HISS predicts that N_O in amorphous Ga-Zn oxide (Ga:Zn = 1:5) (O site, original bond lengths 1.84 Å (Ga) and 1.96, 2.06, 2.15 Å (Zn)) (remark: a learned potential made the glass; not checked against measurements, and a related check on crystals missed; one site in one model) has a ΔE_rxn of O vacancy filling (½N2 reference, charge 0 → -1, E_F = E_C, negative when favored) of -0.88 eV and a ΔE_rxn of O vacancy filling (½N2 reference, charge +2 → -1, E_F = E_C, negative when favored) of -3.28 eV.
DD-PBE0 gives Cl on O's site in amorphous In-Zn oxide (In:Zn = 2:1) (at an O site originally bonded to In at 2.05 Å, In at 2.10 Å, In at 2.20 Å, In at 2.34 Å) (remark: a learned potential made the glass; not checked against measurements; one site in one model; includes a lasting rearrangement of the glass) a ΔE_rxn of O vacancy filling (½Cl2 reference, charge 0 → +1, E_F = E_C, negative when favored) of -1.83 eV and a ΔE_rxn of O vacancy filling (½Cl2 reference, charge +2 → +1, E_F = E_C, negative when favored) of -0.70 eV.
r²SCAN predicts that a single N-for-O substitution in an amorphous oxide with cation composition In:Ga:Zn = 10:1:1 (O site, first-shell In at 2.11, 2.18, 2.20 and 2.44 Å in the undefected cell) (remark: a learned potential made the glass; not checked against measurements, and a related check on crystals missed; one site in one model) has a ΔE_rxn of O vacancy filling (½N2 reference, charge 0 → -1, E_F = E_C, negative when favored) of 1.06 eV and a ΔE_rxn of O vacancy filling (½N2 reference, charge +2 → -1, E_F = E_C, negative when favored) of 1.97 eV.
HSE06 gives N occupying the oxygen site in a-InGaZnO4 (O site, original bond lengths 1.96 Å (Zn), 2.03 Å (In), 2.08 Å (In)) (remark: a learned potential made the glass; not checked against measurements, and a related check on crystals missed; one site in one model) a ΔE_rxn of O vacancy filling (½N2 reference, charge 0 → -1, E_F = E_C, negative when favored) of 1.21 eV and a ΔE_rxn of O vacancy filling (½N2 reference, charge +2 → -1, E_F = E_C, negative when favored) of 1.03 eV.
HSE06 (relaxed in HSE06) gives N on O's site in amorphous In-Ga oxide (In:Ga = 3:1) (at an O site originally bonded to Ga at 1.82 Å, In at 2.23 Å, In at 2.24 Å) (remark: a learned potential made the glass; not checked against measurements, and a related check on crystals missed; one site in one model) a ΔE_rxn of O vacancy filling (½N2 reference, charge 0 → -1, E_F = E_C, negative when favored) of 0.47 eV and a ΔE_rxn of O vacancy filling (½N2 reference, charge +2 → -1, E_F = E_C, negative when favored) of 0.30 eV.
HISS predicts that F_O in amorphous In-Ga oxide (In:Ga = 1:5) (O site, originally CN = 3 with r(O–Ga) = 1.85, 1.85, 1.89 Å) (remark: a learned potential made the glass; not checked against measurements; one site in one model) has a ΔE_rxn of O vacancy filling (½F2 reference, charge 0 → +1, E_F = E_C, negative when favored) of -4.04 eV and a ΔE_rxn of O vacancy filling (½F2 reference, charge +2 → +1, E_F = E_C, negative when favored) of -5.48 eV.
HSE06 (relaxed in HSE06) predicts that Cl occupying the oxygen site in a-In2O3 (O site, first-shell In at 2.10, 2.18, 2.21 and 2.22 Å in the undefected cell) (remark: a learned potential made the glass; not checked against measurements; one site in one model) has a ΔE_rxn of O vacancy filling (½Cl2 reference, charge +2 → +1, E_F = E_C, negative when favored) of -0.64 eV.
DD-PBE0 predicts that N on O's site in amorphous In-Zn oxide (In:Zn = 1:3) (at an O site originally bonded to Zn at 1.98 Å, Zn at 2.03 Å, Zn at 2.04 Å, In at 2.06 Å) (remark: a learned potential made the glass; not checked against measurements, and a related check on crystals missed; one site in one model) has a ΔE_rxn of O vacancy filling (½N2 reference, charge 0 → -1, E_F = E_C, negative when favored) of 0.85 eV and a ΔE_rxn of O vacancy filling (½N2 reference, charge +2 → -1, E_F = E_C, negative when favored) of 0.88 eV.
HSE06 (relaxed in HSE06) gives a single F-for-O substitution in an amorphous oxide with cation composition In:Ga:Zn = 1:4:1 (O site, d(O–Ga) = 1.85, 1.90, 2.13 Å and d(O–Zn) = 2.20 Å in the defect-free cell) (remark: a learned potential made the glass; not checked against measurements; one site in one model) a ΔE_rxn of O vacancy filling (½F2 reference, charge 0 → +1, E_F = E_C, negative when favored) of -4.21 eV and a ΔE_rxn of O vacancy filling (½F2 reference, charge +2 → +1, E_F = E_C, negative when favored) of -4.43 eV.
r²SCAN predicts that N occupying the oxygen site in a-Ga2O3 (O site, originally CN = 3 with r(O–Ga) = 1.82, 1.87, 2.16 Å) (remark: a learned potential made the glass; not checked against measurements, and a related check on crystals missed; one site in one model) has a ΔE_rxn of O vacancy filling (½N2 reference, charge 0 → -1, E_F = E_C, negative when favored) of -0.79 eV and a ΔE_rxn of O vacancy filling (½N2 reference, charge +2 → -1, E_F = E_C, negative when favored) of -1.67 eV.
r²SCAN predicts that a single F-for-O substitution in an amorphous oxide with cation composition In:Ga:Zn = 3:1:2 (O site, original bond lengths 1.95 Å (Ga) and 2.08, 2.19, 2.27 Å (In)) (remark: a learned potential made the glass; not checked against measurements; one site in one model) has a ΔE_rxn of O vacancy filling (½F2 reference, charge 0 → +1, E_F = E_C, negative when favored) of -3.78 eV and a ΔE_rxn of O vacancy filling (½F2 reference, charge +2 → +1, E_F = E_C, negative when favored) of -4.59 eV.
r²SCAN predicts that a single F-for-O substitution in an amorphous oxide with cation composition In:Ga:Zn = 2:1:3 (O site, originally CN = 4 with r(Zn–O) = 1.98, 2.02 Å and r(In–O) = 2.07, 2.23 Å) (remark: a learned potential made the glass; not checked against measurements; one site in one model) has a ΔE_rxn of O vacancy filling (½F2 reference, charge 0 → +1, E_F = E_C, negative when favored) of -4.58 eV and a ΔE_rxn of O vacancy filling (½F2 reference, charge +2 → +1, E_F = E_C, negative when favored) of -5.26 eV.
DD-PBE0 predicts that Cl on O's site in amorphous Ga-Zn oxide (Ga:Zn = 1:1) (at an O site originally bonded to Ga at 1.83 Å, Ga at 1.88 Å, Zn at 1.99 Å) (remark: a learned potential made the glass; not checked against measurements; one site in one model; includes a lasting rearrangement of the glass) has a ΔE_rxn of O vacancy filling (½Cl2 reference, charge 0 → +1, E_F = E_C, negative when favored) of -1.15 eV and a ΔE_rxn of O vacancy filling (½Cl2 reference, charge +2 → +1, E_F = E_C, negative when favored) of -3.54 eV.
r²SCAN gives a single N-for-O substitution in an amorphous oxide with cation composition In:Ga:Zn = 3:2:1 (O site with bonds of 1.87 Å to Ga, 2.04 and 2.09 Å to Zn and 2.10 Å to In before substitution) (remark: a learned potential made the glass; not checked against measurements, and a related check on crystals missed; one site in one model) a ΔE_rxn of O vacancy filling (½N2 reference, charge 0 → -1, E_F = E_C, negative when favored) of 0.15 eV and a ΔE_rxn of O vacancy filling (½N2 reference, charge +2 → -1, E_F = E_C, negative when favored) of 0.56 eV.
HSE06 gives a single F-for-O substitution in an amorphous oxide with cation composition In:Ga:Zn = 3:1:1 (O site, original bond lengths 2.00 Å (Ga) and 2.19, 2.32, 2.34 Å (In)) (remark: a learned potential made the glass; not checked against measurements; one site in one model) a ΔE_rxn of O vacancy filling (½F2 reference, charge 0 → +1, E_F = E_C, negative when favored) of -5.45 eV and a ΔE_rxn of O vacancy filling (½F2 reference, charge +2 → +1, E_F = E_C, negative when favored) of -4.70 eV.
r²SCAN predicts that a single Cl-for-O substitution in an amorphous oxide with cation composition In:Ga:Zn = 4:1:1 (O site, original bond lengths 1.96 Å (Zn) and 2.09, 2.14, 2.20 Å (In)) (remark: a learned potential made the glass; not checked against measurements; one site in one model; includes a lasting rearrangement of the glass) has a ΔE_rxn of O vacancy filling (½Cl2 reference, charge 0 → +1, E_F = E_C, negative when favored) of -2.08 eV and a ΔE_rxn of O vacancy filling (½Cl2 reference, charge +2 → +1, E_F = E_C, negative when favored) of -1.30 eV.
r²SCAN predicts that a single F-for-O substitution in an amorphous oxide with cation composition In:Ga:Zn = 5:1:3 (O site, original bond lengths 2.06 Å (Zn) and 2.09, 2.12, 2.46 Å (In)) (remark: a learned potential made the glass; not checked against measurements; one site in one model) has a ΔE_rxn of O vacancy filling (½F2 reference, charge 0 → +1, E_F = E_C, negative when favored) of -4.90 eV.
r²SCAN gives F_O in amorphous In-Ga oxide (In:Ga = 1:2) (O site, originally CN = 4 with r(Ga–O) = 1.89, 2.10 Å and r(In–O) = 2.21, 2.24 Å) (remark: a learned potential made the glass; not checked against measurements; one site in one model) a ΔE_rxn of O vacancy filling (½F2 reference, charge 0 → +1, E_F = E_C, negative when favored) of -5.13 eV and a ΔE_rxn of O vacancy filling (½F2 reference, charge +2 → +1, E_F = E_C, negative when favored) of -4.29 eV.
HSE06 (relaxed in HSE06) predicts that a single F-for-O substitution in an amorphous oxide with cation composition In:Ga:Zn = 1:1:2 (O site with bonds of 1.92 Å to Ga, 1.94 and 2.03 Å to Zn and 2.20 Å to In before substitution) (remark: a learned potential made the glass; not checked against measurements; one site in one model) has a ΔE_rxn of O vacancy filling (½F2 reference, charge 0 → +1, E_F = E_C, negative when favored) of -4.42 eV and a ΔE_rxn of O vacancy filling (½F2 reference, charge +2 → +1, E_F = E_C, negative when favored) of -4.46 eV.
r²SCAN predicts that F on O's site in amorphous Ga-Zn oxide (Ga:Zn = 2:1) (at an O site originally bonded to Ga at 1.82 Å, Ga at 1.84 Å, Zn at 1.95 Å) (remark: a learned potential made the glass; not checked against measurements; one site in one model; includes a lasting rearrangement of the glass) has a ΔE_rxn of O vacancy filling (½F2 reference, charge 0 → +1, E_F = E_C, negative when favored) of -4.43 eV and a ΔE_rxn of O vacancy filling (½F2 reference, charge +2 → +1, E_F = E_C, negative when favored) of -5.12 eV.
HSE06 (relaxed in HSE06) predicts that N on O's site in amorphous In-Ga-Zn oxide (In:Ga:Zn = 2:1:2) (at an O site originally bonded to Ga at 1.82 Å, In at 2.17 Å, In at 2.27 Å, In at 2.31 Å) (remark: a learned potential made the glass; not checked against measurements, and a related check on crystals missed; one site in one model) has a ΔE_rxn of O vacancy filling (½N2 reference, charge 0 → -1, E_F = E_C, negative when favored) of -0.30 eV and a ΔE_rxn of O vacancy filling (½N2 reference, charge +2 → -1, E_F = E_C, negative when favored) of -0.37 eV.
r²SCAN gives F_O in amorphous Ga-Zn oxide (Ga:Zn = 1:2) (on a threefold-coordinated O site with Ga (1.83, 1.85 Å) and Zn (1.99 Å) neighbors in the pristine host) (remark: a learned potential made the glass; not checked against measurements; one site in one model) a ΔE_rxn of O vacancy filling (½F2 reference, charge 0 → +1, E_F = E_C, negative when favored) of -4.26 eV and a ΔE_rxn of O vacancy filling (½F2 reference, charge +2 → +1, E_F = E_C, negative when favored) of -5.29 eV.
r²SCAN predicts that Cl_O in amorphous Ga-Zn oxide (Ga:Zn = 5:1) (O site, originally CN = 4 with r(Ga–O) = 1.90, 1.92 Å and r(Zn–O) = 2.01, 2.12 Å) (remark: a learned potential made the glass; not checked against measurements; one site in one model) has a ΔE_rxn of O vacancy filling (½Cl2 reference, charge 0 → +1, E_F = E_C, negative when favored) of -1.11 eV and a ΔE_rxn of O vacancy filling (½Cl2 reference, charge +2 → +1, E_F = E_C, negative when favored) of -2.21 eV.
DD-PBE0 predicts that a single Cl-for-O substitution in an amorphous oxide with cation composition In:Ga:Zn = 2:1:1 (O site, originally CN = 3 with r(O–In) = 2.02, 2.06, 2.12 Å) (remark: a learned potential made the glass; not checked against measurements; one site in one model) has a ΔE_rxn of O vacancy filling (½Cl2 reference, charge 0 → +1, E_F = E_C, negative when favored) of -0.36 eV and a ΔE_rxn of O vacancy filling (½Cl2 reference, charge +2 → +1, E_F = E_C, negative when favored) of -1.59 eV.
HSE06 (relaxed in HSE06) gives a single N-for-O substitution in an amorphous oxide with cation composition In:Ga:Zn = 1:3:2 (site mean) (remark: a learned potential made the glass; not checked against measurements, and a related check on crystals missed) a ΔE_rxn of O vacancy filling (½N2 reference, charge 0 → -1, E_F = E_C, negative when favored) of -0.09 eV and a ΔE_rxn of O vacancy filling (½N2 reference, charge +2 → -1, E_F = E_C, negative when favored) of -1.01 eV.
HISS gives N_O in amorphous In-Zn oxide (In:Zn = 1:2) (O site, originally CN = 4 with r(Zn–O) = 1.95, 1.98 Å and r(In–O) = 2.17, 2.28 Å) (remark: a learned potential made the glass; not checked against measurements, and a related check on crystals missed; one site in one model) a ΔE_rxn of O vacancy filling (½N2 reference, charge 0 → -1, E_F = E_C, negative when favored) of 0.91 eV and a ΔE_rxn of O vacancy filling (½N2 reference, charge +2 → -1, E_F = E_C, negative when favored) of 2.38 eV.